Zr2PdPtCu2In2 (Pmmm), 2 + 2 superlattice / r²SCAN / average distance d_avg from Pt to the 8 nearest atoms: 2.828 Å